{"formula": "Li2TlAsSe2S2", "sg": "No. 42", "xc": "SevenNet-0 (machine-learned potential)", "remark": "doubtful: it relaxed to a cell whose proportions differ from the given one's by over 8%", "E_form [eV atom⁻¹]": -0.62}
{"formula": "gallium(III) oxide", "sg": "No. 160", "case": "neutral O-site vacancy (VO) (site 2 of 3), gallium-rich, 35 atoms/cell", "xc": "DFT-r2SCAN", "formation energy [eV]": 0.43}
{"formula": "tetragonal tungsten(VI) oxide", "sg": "No. 129", "case": "substitutional Re impurity at the W site (ReW), 1 of 8 replaced", "xc": "DFT-r2SCAN", "a-axis length [Å]": 5.331, "lattice parameter c [Å]": 3.911, "avg. dopant–NN distance (6 neighbors) [Å]": 1.889, "per-atom volume change ΔV/V_0 [%]": -0.821}
{"formula": "In2GaN3", "sg": "No. 164", "xc": "vdW-DF", "calculated energy gap [eV]": 0.41}